{"formula": "GaKSe₂", "sg": "I4̄2d", "xc": "PET-OMat-S (machine-learned potential)", "elastic constant C11 [GPa]": 55.29, "elastic constant C12 [GPa]": 18.86, "elastic constant C13 [GPa]": 17.78, "elastic constant C33 [GPa]": 21.11, "elastic constant C44 [GPa]": 12.93}
{"formula": "Ni₂MnCo₂Fe₅", "sg": "P4/mmm", "xc": "PET-OMat-S (machine-learned potential)", "elastic constant C11 [GPa]": 139.9, "elastic constant C12 [GPa]": 146.4, "elastic constant C13 [GPa]": 122.8, "elastic constant C33 [GPa]": 179.2, "elastic constant C44 [GPa]": 102.3}
{"formula": "Ti", "sg": "Im-3m", "xc": "MACE-MPA-0 (machine-learned potential)", "remark": "doubtful: the cell is unstable against strain in DFT", "elastic constant C11 [GPa]": 71.16, "elastic constant C12 [GPa]": 94.93, "elastic constant C44 [GPa]": 31.88}
{"formula": "TiCoAl2", "sg": "Fm-3m", "xc": "r2SCAN meta-GGA", "remark": "doubtful: the cell is unstable against strain in DFT", "elastic constant C11 [GPa]": 52.55, "elastic constant C12 [GPa]": 177.4, "elastic constant C44 [GPa]": 7.81}
{"formula": "CoNiSi₂Bi₂", "sg": "R3m", "xc": "MACE-MPA-0 (machine-learned potential)", "elastic constant C11 [GPa]": 88.57, "elastic constant C12 [GPa]": 86.26, "elastic constant C13 [GPa]": 86.19, "elastic constant C33 [GPa]": 108.0, "elastic constant C44 [GPa]": 29.82}
{"formula": "K₆NBr₃", "sg": "Fm3̄m", "xc": "PBEsol+D3", "remark": "doubtful", "elastic constant C11 [GPa]": 38.77, "elastic constant C12 [GPa]": 4.47, "elastic constant C44 [GPa]": -2.16}
{"formula": "In3GaSb4", "sg": "P-43m", "xc": "DFT (PBEsol)", "elastic constant C11 [GPa]": 64.21, "elastic constant C12 [GPa]": 34.83}
{"formula": "AlCo₂W", "sg": "Fm3̄m", "xc": "MACE-MPA-0 (machine-learned potential)", "elastic constant C11 [GPa]": 242.5, "elastic constant C12 [GPa]": 251.0, "elastic constant C44 [GPa]": 108.5}
{"formula": "CsCl-type AgLi", "sg": "Pm3̄m", "xc": "CHGNet 0.3.0 (machine-learned potential)", "elastic constant C11 [GPa]": 35.00, "elastic constant C12 [GPa]": 38.95, "elastic constant C44 [GPa]": 24.73}
{"formula": "NiPd", "sg": "Pm-3m", "xc": "DFT (PBEsol)", "remark": "doubtful: the cell is unstable against strain in DFT", "elastic constant C11 [GPa]": 178.0, "elastic constant C12 [GPa]": 212.9, "elastic constant C44 [GPa]": 139.1}
{"formula": "Na₇Pt₄Sb", "sg": "R3", "xc": "MACE-MPA-0 (machine-learned potential)", "elastic constant C11 [GPa]": 25.80, "elastic constant C12 [GPa]": 18.63, "elastic constant C13 [GPa]": 16.59, "elastic constant C33 [GPa]": 43.09, "elastic constant C44 [GPa]": 1.22}
{"formula": "LiAsNF", "sg": "R3m", "xc": "SevenNet-0+D3(BJ) (machine-learned potential)", "remark": "doubtful: it relaxed to a cell whose proportions differ from the given one's by over 8%", "elastic constant C11 [GPa]": 147.1, "elastic constant C12 [GPa]": 98.24, "elastic constant C13 [GPa]": 14.33, "elastic constant C33 [GPa]": 54.08, "elastic constant C44 [GPa]": 0.31}
{"formula": "Ge₃Sb₄", "sg": "P6₃/m", "xc": "DFT-LDA", "elastic constant C11 [GPa]": 40.07, "elastic constant C12 [GPa]": 20.25, "elastic constant C13 [GPa]": 26.31, "elastic constant C33 [GPa]": 62.48, "elastic constant C44 [GPa]": 0.21}
{"formula": "Al₂Mo", "sg": "I4/mmm", "xc": "SevenNet-0 (machine-learned potential)", "elastic constant C11 [GPa]": 142.3, "elastic constant C12 [GPa]": 92.31, "elastic constant C13 [GPa]": 113.0, "elastic constant C33 [GPa]": 231.7, "elastic constant C44 [GPa]": 29.49}
{"formula": "HgPbSeTe", "sg": "R3m", "xc": "PET-OMat-S (machine-learned potential)", "elastic constant C11 [GPa]": 12.85, "elastic constant C12 [GPa]": 20.44, "elastic constant C13 [GPa]": 6.07, "elastic constant C33 [GPa]": 32.68, "elastic constant C44 [GPa]": -15.14}
{"formula": "AlCu", "sg": "Pm3̄m", "xc": "DFT (PBE)", "remark": "doubtful: the cell is unstable against strain in DFT", "elastic constant C11 [GPa]": 97.91, "elastic constant C12 [GPa]": 125.0, "elastic constant C44 [GPa]": 42.75}
{"formula": "magnesium titanate", "sg": "P4mm", "xc": "SevenNet-l3i5+D3(BJ) (machine-learned potential)", "remark": "doubtful: the cell is unstable against strain in DFT", "elastic constant C11 [GPa]": 175.0, "elastic constant C12 [GPa]": 35.14, "elastic constant C13 [GPa]": 44.12, "elastic constant C33 [GPa]": 90.79, "elastic constant C44 [GPa]": -53.56}
{"formula": "Mg4As2S", "sg": "P-6m2", "xc": "PET-OMat-S (machine-learned potential)", "remark": "doubtful: the cell is unstable against strain in DFT", "elastic constant C11 [GPa]": 65.36, "elastic constant C12 [GPa]": 37.96, "elastic constant C13 [GPa]": 21.78, "elastic constant C33 [GPa]": 95.33, "elastic constant C44 [GPa]": -4.66}
{"formula": "lithium metathioborate", "sg": "R3m", "xc": "MACE-MPA-0 (machine-learned potential)", "remark": "doubtful: the cell is unstable against strain in DFT", "elastic constant C11 [GPa]": 64.40, "elastic constant C12 [GPa]": 63.46, "elastic constant C13 [GPa]": 36.19, "elastic constant C33 [GPa]": 133.1, "elastic constant C44 [GPa]": 15.88}
{"formula": "Nb", "sg": "Im-3m", "xc": "PET-OMat-S (machine-learned potential)", "elastic constant C11 [GPa]": 219.5, "elastic constant C12 [GPa]": 144.8, "elastic constant C44 [GPa]": -7.57, "experimental value": "C11 246.5 GPa (bcc, single crystal, 300 K), C12 133.19 GPa (bcc, single crystal), C44 29 GPa (bcc)"}
{"formula": "copper silver selenide", "sg": "P4/nmm", "xc": "PET-OMAD-S (machine-learned potential)", "elastic constant C11 [GPa]": 116.0, "elastic constant C12 [GPa]": 67.44, "elastic constant C13 [GPa]": 73.85, "elastic constant C33 [GPa]": 134.4, "elastic constant C44 [GPa]": -13.56}
{"formula": "YbCs₃F₆", "sg": "Fm3̄m", "xc": "DFT (PBE)", "remark": "doubtful: the cell is unstable against strain in DFT", "elastic constant C11 [GPa]": 54.19, "elastic constant C12 [GPa]": 10.16, "elastic constant C44 [GPa]": -52.97}
{"formula": "RbBr₂I", "sg": "P4/mmm", "xc": "DFT (PBEsol)", "elastic constant C11 [GPa]": 10.30, "elastic constant C12 [GPa]": 6.24, "elastic constant C13 [GPa]": -0.45, "elastic constant C33 [GPa]": 57.81, "elastic constant C44 [GPa]": -1.40}
{"formula": "Cd₃Cs₂P₂Se", "sg": "P6/mmm", "xc": "PET-OMat-S+D3(BJ) (machine-learned potential)", "remark": "doubtful: the cell is unstable against strain in DFT", "elastic constant C11 [GPa]": 17.48, "elastic constant C12 [GPa]": 31.15, "elastic constant C13 [GPa]": -0.83, "elastic constant C33 [GPa]": 12.48, "elastic constant C44 [GPa]": -0.16}
{"formula": "SrPbTi2O6", "sg": "I4mm", "xc": "MACE-MPA-0 (machine-learned potential)", "elastic constant C11 [GPa]": 279.9, "elastic constant C12 [GPa]": 75.42, "elastic constant C13 [GPa]": 71.91, "elastic constant C33 [GPa]": 79.29, "elastic constant C44 [GPa]": -2.52}
{"formula": "CuCdSSe", "sg": "R3m", "xc": "SevenNet-0 (machine-learned potential)", "elastic constant C11 [GPa]": -139.6, "elastic constant C12 [GPa]": 275.2, "elastic constant C13 [GPa]": 56.11, "elastic constant C33 [GPa]": 107.7, "elastic constant C44 [GPa]": 9.88, "highest zone-centre vibration of the computed cell [cm⁻¹]": 199.6}
{"formula": "TlSn₃N", "sg": "Pm3̄m", "xc": "DFT (PBE)", "remark": "doubtful: the cell is unstable against strain in DFT", "elastic constant C11 [GPa]": 38.39, "elastic constant C12 [GPa]": 59.87, "elastic constant C44 [GPa]": 1.86}
{"formula": "CuCoNi2", "sg": "F-43m", "xc": "DFT (PBEsol)", "remark": "doubtful: the cell is unstable against strain in DFT", "elastic constant C11 [GPa]": 191.0, "elastic constant C12 [GPa]": 217.2, "elastic constant C44 [GPa]": 154.2}
{"formula": "Mo2NiCo", "sg": "P3m1", "xc": "MACE-MPA-0 (machine-learned potential)", "elastic constant C11 [GPa]": 193.5, "elastic constant C12 [GPa]": 254.9, "elastic constant C13 [GPa]": 123.2, "elastic constant C33 [GPa]": 280.8, "elastic constant C44 [GPa]": -28.73}
{"formula": "InPdAu", "sg": "P6₃/mmc", "xc": "SevenNet-0 (machine-learned potential)", "elastic constant C11 [GPa]": 116.5, "elastic constant C12 [GPa]": 123.8, "elastic constant C13 [GPa]": 88.90, "elastic constant C33 [GPa]": 173.6, "elastic constant C44 [GPa]": 0.11}
{"formula": "KCsO", "sg": "F4̄3m", "xc": "MACE-MPA-0 (machine-learned potential)", "elastic constant C11 [GPa]": 66.76, "elastic constant C12 [GPa]": 10.09, "elastic constant C44 [GPa]": -4.65}
{"formula": "nickel", "sg": "Fm3̄m", "xc": "DFT (PBEsol)", "remark": "doubtful", "elastic constant C11 [GPa]": 309.5, "Poisson's ratio (Hill average)": 0.299, "longitudinal speed of sound in a polycrystal [km/s]": 6.228, "experimental value": "C11 251 GPa (298 K), Poisson's ratio 0.3 (fcc), longitudinal speed of sound 5.6 km/s (approximate)"}